1. Ne–La pair (neutral atoms, isolated), minimum-energy electronic state among those found: scalar-relativistic r2SCAN splitting between the two lowest-energy electron configurations found (R = 0.6 Å) 0.04 eV, splitting between the two lowest-energy electron configurations found (R = 0.7 Å) 0.35 eV, splitting between the two lowest-energy electron configurations found (R = 0.8 Å) 0.03 eV, splitting between the two lowest-energy electron configurations found (R = 0.9 Å) 0.03 eV, splitting between the two lowest-energy electron configurations found (R = 1 Å) 0.05 eV, splitting between the two lowest-energy electron configurations found (R = 1.1 Å) 0.05 eV
2. an isolated pair of neutral Sr and Rh atoms, lowest electronic state found: scalar-relativistic r2SCAN splitting between the two lowest-energy electron configurations found (R = 0.7 Å) 0.75 eV, splitting between the two lowest-energy electron configurations found (R = 2 Å) 0.99 eV, splitting between the two lowest-energy electron configurations found (R = 2.2 Å) 0.07 eV
3. Ca–Hf pair (neutral atoms, isolated), minimum-energy electronic state among those found: scalar-relativistic r2SCAN splitting between the two lowest-energy electron configurations found (R = 0.3 Å) 0.55 eV, splitting between the two lowest-energy electron configurations found (R = 0.35 Å) 0.30 eV, splitting between the two lowest-energy electron configurations found (R = 0.5 Å) 0.98 eV, splitting between the two lowest-energy electron configurations found (R = 0.6 Å) 0.71 eV, splitting between the two lowest-energy electron configurations found (R = 0.7 Å) 0.56 eV, splitting between the two lowest-energy electron configurations found (R = 0.8 Å) 0.89 eV
4. Te–I pair (neutral atoms, isolated), minimum-energy electronic state among those found: scalar-relativistic r2SCAN splitting between the two lowest-energy electron configurations found (R = 0.35 Å) 0.01 eV, splitting between the two lowest-energy electron configurations found (R = 0.6 Å) 0.33 eV, splitting between the two lowest-energy electron configurations found (R = 0.7 Å) 0.07 eV, splitting between the two lowest-energy electron configurations found (R = 0.9 Å) 0.35 eV, splitting between the two lowest-energy electron configurations found (R = 1 Å) 0.93 eV
5. Mo–Pd pair (neutral atoms, isolated), minimum-energy electronic state among those found: scalar-relativistic r2SCAN splitting between the two lowest-energy electron configurations found (R = 2.2 Å) 0.21 eV
6. Ag–Te pair (neutral atoms, isolated), minimum-energy electronic state among those found: scalar-relativistic r2SCAN splitting between the two lowest-energy electron configurations found (R = 1.2 Å) 0.87 eV, splitting between the two lowest-energy electron configurations found (R = 1.3 Å) 0.05 eV, splitting between the two lowest-energy electron configurations found (R = 1.4 Å) 0.50 eV, splitting between the two lowest-energy electron configurations found (R = 1.5 Å) 0.84 eV
7. Si–V pair (neutral atoms, isolated), minimum-energy electronic state among those found: scalar-relativistic r2SCAN splitting between the two lowest-energy electron configurations found (R = 1.4 Å) 0.39 eV, splitting between the two lowest-energy electron configurations found (R = 1.5 Å) 0.72 eV, splitting between the two lowest-energy electron configurations found (R = 1.6 Å) 0.72 eV, splitting between the two lowest-energy electron configurations found (R = 1.8 Å) 0.79 eV, splitting between the two lowest-energy electron configurations found (R = 2 Å) 0.33 eV
8. Rb–Sb pair (neutral atoms, isolated), minimum-energy electronic state among those found: scalar-relativistic r2SCAN splitting between the two lowest-energy electron configurations found (R = 2.4 Å) 0.14 eV, splitting between the two lowest-energy electron configurations found (R = 2.6 Å) 0.51 eV, splitting between the two lowest-energy electron configurations found (R = 2.8 Å) 0.17 eV, splitting between the two lowest-energy electron configurations found (R = 3 Å) 0.07 eV
9. an isolated pair of neutral Y and Cs atoms, lowest electronic state found: scalar-relativistic r2SCAN splitting between the two lowest-energy electron configurations found (R = 1.2 Å) 0.27 eV, splitting between the two lowest-energy electron configurations found (R = 1.3 Å) 0.13 eV, splitting between the two lowest-energy electron configurations found (R = 1.4 Å) 0.10 eV, splitting between the two lowest-energy electron configurations found (R = 1.5 Å) 0.31 eV, splitting between the two lowest-energy electron configurations found (R = 1.6 Å) 0.15 eV, splitting between the two lowest-energy electron configurations found (R = 1.8 Å) 0.02 eV
10. H–Os pair (neutral atoms, isolated), minimum-energy electronic state among those found: scalar-relativistic r2SCAN splitting between the two lowest-energy electron configurations found (R = 0.07 Å) 0.04 eV, splitting between the two lowest-energy electron configurations found (R = 0.1 Å) 0.03 eV, splitting between the two lowest-energy electron configurations found (R = 0.15 Å) 0.02 eV, splitting between the two lowest-energy electron configurations found (R = 0.2 Å) 0.05 eV, splitting between the two lowest-energy electron configurations found (R = 0.25 Å) 0.08 eV, splitting between the two lowest-energy electron configurations found (R = 0.3 Å) 0.13 eV
11. an isolated pair of neutral Be and Xe atoms, lowest electronic state found: scalar-relativistic r2SCAN splitting between the two lowest-energy electron configurations found (R = 2.2 Å) 0.67 eV
12. an isolated pair of neutral Rb and Sn atoms, lowest electronic state found: scalar-relativistic r2SCAN splitting between the two lowest-energy electron configurations found (R = 0.3 Å) 0.42 eV, splitting between the two lowest-energy electron configurations found (R = 0.35 Å) 0.32 eV, splitting between the two lowest-energy electron configurations found (R = 0.4 Å) 0.15 eV, splitting between the two lowest-energy electron configurations found (R = 0.5 Å) 0.50 eV, splitting between the two lowest-energy electron configurations found (R = 0.6 Å) 0.15 eV, splitting between the two lowest-energy electron configurations found (R = 0.7 Å) 0.21 eV
13. Rh–Os pair (neutral atoms, isolated), minimum-energy electronic state among those found: scalar-relativistic r2SCAN splitting between the two lowest-energy electron configurations found (R = 0.4 Å) 0.43 eV, splitting between the two lowest-energy electron configurations found (R = 0.45 Å) 0.58 eV, splitting between the two lowest-energy electron configurations found (R = 0.5 Å) 0.61 eV, splitting between the two lowest-energy electron configurations found (R = 0.6 Å) 0.69 eV, splitting between the two lowest-energy electron configurations found (R = 0.7 Å) 0.14 eV, splitting between the two lowest-energy electron configurations found (R = 0.8 Å) 0.02 eV
14. Li–Ni pair (neutral atoms, isolated), minimum-energy electronic state among those found: scalar-relativistic r2SCAN splitting between the two lowest-energy electron configurations found (R = 0.3 Å) 0.86 eV, splitting between the two lowest-energy electron configurations found (R = 0.35 Å) 0.97 eV, splitting between the two lowest-energy electron configurations found (R = 1.2 Å) 0.96 eV, splitting between the two lowest-energy electron configurations found (R = 1.3 Å) 0.30 eV, splitting between the two lowest-energy electron configurations found (R = 1.4 Å) 0.21 eV, splitting between the two lowest-energy electron configurations found (R = 1.5 Å) 0.49 eV
15. He–Y pair (neutral atoms, isolated), minimum-energy electronic state among those found: scalar-relativistic r2SCAN splitting between the two lowest-energy electron configurations found (R = 3.5 Å) 0.04 eV
16. Kr–Pt pair (neutral atoms, isolated), minimum-energy electronic state among those found: scalar-relativistic r2SCAN splitting between the two lowest-energy electron configurations found (R = 2.6 Å) 0.01 eV
17. Li–Lu pair (neutral atoms, isolated), minimum-energy electronic state among those found: scalar-relativistic r2SCAN splitting between the two lowest-energy electron configurations found (R = 0.4 Å) 0.28 eV, splitting between the two lowest-energy electron configurations found (R = 0.45 Å) 0.77 eV, splitting between the two lowest-energy electron configurations found (R = 2 Å) 0.99 eV, splitting between the two lowest-energy electron configurations found (R = 2.2 Å) 0.67 eV, splitting between the two lowest-energy electron configurations found (R = 2.4 Å) 0.34 eV
18. Mn–Xe pair (neutral atoms, isolated), minimum-energy electronic state among those found: scalar-relativistic r2SCAN splitting between the two lowest-energy electron configurations found (R = 2.4 Å) 0.62 eV, splitting between the two lowest-energy electron configurations found (R = 2.6 Å) 0.76 eV, splitting between the two lowest-energy electron configurations found (R = 2.8 Å) 0.91 eV
19. N–Kr pair (neutral atoms, isolated), minimum-energy electronic state among those found: scalar-relativistic r2SCAN splitting between the two lowest-energy electron configurations found (R = 2 Å) 0.54 eV
20. Ca–Au pair (neutral atoms, isolated), minimum-energy electronic state among those found: scalar-relativistic r2SCAN splitting between the two lowest-energy electron configurations found (R = 0.3 Å) 0.41 eV, splitting between the two lowest-energy electron configurations found (R = 0.35 Å) 0.16 eV, splitting between the two lowest-energy electron configurations found (R = 0.4 Å) 0.69 eV, splitting between the two lowest-energy electron configurations found (R = 0.45 Å) 0.06 eV, splitting between the two lowest-energy electron configurations found (R = 0.5 Å) 0.26 eV, splitting between the two lowest-energy electron configurations found (R = 0.6 Å) 0.29 eV
21. Zn–Nb pair (neutral atoms, isolated), minimum-energy electronic state among those found: scalar-relativistic r2SCAN splitting between the two lowest-energy electron configurations found (R = 0.35 Å) 0.38 eV, splitting between the two lowest-energy electron configurations found (R = 0.4 Å) 0.29 eV, splitting between the two lowest-energy electron configurations found (R = 0.45 Å) 0.40 eV, splitting between the two lowest-energy electron configurations found (R = 0.5 Å) 0.60 eV, splitting between the two lowest-energy electron configurations found (R = 0.6 Å) 0.63 eV, splitting between the two lowest-energy electron configurations found (R = 0.7 Å) 0.26 eV
22. Li–Ru pair (neutral atoms, isolated), minimum-energy electronic state among those found: scalar-relativistic r2SCAN splitting between the two lowest-energy electron configurations found (R = 0.35 Å) 0.66 eV, splitting between the two lowest-energy electron configurations found (R = 0.4 Å) 0.10 eV, splitting between the two lowest-energy electron configurations found (R = 0.45 Å) 0.36 eV, splitting between the two lowest-energy electron configurations found (R = 0.5 Å) 0.75 eV, splitting between the two lowest-energy electron configurations found (R = 1.3 Å) 0.53 eV, splitting between the two lowest-energy electron configurations found (R = 1.4 Å) 0.11 eV
23. Ag–Ba pair (neutral atoms, isolated), minimum-energy electronic state among those found: scalar-relativistic r2SCAN splitting between the two lowest-energy electron configurations found (R = 0.35 Å) 0.81 eV, splitting between the two lowest-energy electron configurations found (R = 0.45 Å) 0.49 eV, splitting between the two lowest-energy electron configurations found (R = 0.5 Å) 0.86 eV, splitting between the two lowest-energy electron configurations found (R = 0.6 Å) 0.52 eV, splitting between the two lowest-energy electron configurations found (R = 0.7 Å) 0.02 eV, splitting between the two lowest-energy electron configurations found (R = 0.8 Å) 0.14 eV
24. an isolated pair of neutral S and Lu atoms, lowest electronic state found: scalar-relativistic r2SCAN splitting between the two lowest-energy electron configurations found (R = 1.1 Å) 0.16 eV, splitting between the two lowest-energy electron configurations found (R = 1.2 Å) 0.34 eV, splitting between the two lowest-energy electron configurations found (R = 1.3 Å) 0.28 eV, splitting between the two lowest-energy electron configurations found (R = 1.4 Å) 0.76 eV